At the r2SCAN level, a Bi-on-Cd substitution in AgCuCdSiSe4 (I-4) (1 in 4) shows a theoretical largest gap near E_F of 0.269 eV and a theoretical E_LUMO − E_HOMO of 0.000 eV.

At the r2SCAN level, a (100) slab of Sc2ZrAl5 (I4/mmm) (6.1 Å film) shows a surface energy of 1.46 J/m^2.

At the r2SCAN level, a neutral W vacancy defect in W3Ag (Pm-3m) (32-atom cell) shows a N(E) within ~0.4 eV of E_F of 0.590 states/eV per atom.

At the PBEsol level, a neutral Sc antisite on the Co site in ScCoNiGa (F-43m) (32-atom cell, from the pure elements) shows an energy of formation of 1.17 eV.

According to PBEsol, Mn substituting for Al (site 2 of 2) in D022 VAl3 (I4/mmm) (1 in 27) has a substitutional energy of 0.84 eV.

At the v2-sregTM level, a (010) slab of NiCu5Al6 (Cmmm) (6.2 Å film) shows a WF of 4.70 eV.

At the MS-PBEl level, a neutral Mo vacancy defect in ordered TiW0.5Mo0.5Te4 (P-6m2) (48-atom cell) shows a N(E) within ~0.4 eV of E_F of 0.473 states/eV per atom.

At the r²SCAN+D3(BJ) level, HfSn2S5Se (Cm) shows an average volume per atom of 23.5 Å^3/atom.

According to PBEsol, a (100) film of Tc2P3 (about 10 Å thick, with Sb for the outermost P) has a WF of 4.55 eV.

According to HISS, a (100) slab of CaInO2Cl (C2/m) (21.6 Å film) has an ionisation energy of 7.75 eV.

At the WC level, a (100) slab of V4Pd (Fmmm) (9.2 Å film) shows a WF of 3.55 eV.

According to LDA, MgBeSi2As2P2 (C2) (remark: doubtful: it includes the strain energy of another functional's geometry) has an E_mix (ref. MgBeSi2As4 and MgBeSi2P4, both I-4) of 5.044 meV atom⁻¹.

At the PBEsol level, the (001) surface of SrPd4Bi2 (P42/mnm) (10.9 Å film) shows a theoretical band gap of 0.00 eV.

According to r²SCAN+SOC, a (100) slab of Ir5Rh4 (I4/mmm) (16.1 Å film) has a N(E) within ~0.2 eV of E_F of 1.130 states/eV per atom.

At the LDA level, the (010) surface of TiSiGe (Fdd2) (4.3 Å film) shows a N(E) within ~0.2 eV of E_F of 0.815 states/eV per atom.

At the PBEsol level, N substituting for S (site 1 of 2) in In3Se2S2 (R3m) (1 in 8) shows a N(E) within ~0.4 eV of E_F of 0.253 states/eV per atom.

According to HSE06, Ag2TcBr6 (R-3) (remark: doubtful: it includes the strain energy of another functional's geometry) has a formation energy of -0.39 eV per atom.

At the HSE06 level, the (10-10) surface of Zn3Se2Te (P63mc) (10.6 Å film) shows a theoretical minimum direct energy gap of 2.198 eV.

According to r²SCAN+D3(BJ), an Au-on-Ta substitution (site 1 of 2) in 4Hb-TaSe2 (P63/mmc) (25% Au) has a N(E) within ~0.4 eV of E_F of 0.618 states/eV per atom.

According to HSE06, a neutral Y vacancy defect (next to 3 Pt and 3 Se) in Y8Pt3PSe4 (R-3m) (32-atom cell) has a N(E) within ~0.4 eV of E_F of 0.465 states/eV per atom.

According to PBEsol, Ba7Sr4Ca (P-3m1) (remark: without LO-TO splitting) has a highest Γ-point phonon frequency of 107 cm^-1.

At the OFR2 level, a (010) slab of pyrite-type PdSe2 (15.0 Å film) (remark: doubtful: it includes the strain energy of another functional's geometry) shows a surface energy of 0.33 J/m^2.

According to r2SCAN, La4Ni3O8 (Fmmm) has a N(E) within ~0.4 eV of E_F of 0.220 states/eV per atom.

According to r²SCAN+SOC, the neutral C interstitial in HfTi2Si2 (P4/mbm) (30-atom cell) has a N(E) within ~0.4 eV of E_F of 0.586 states/eV per atom.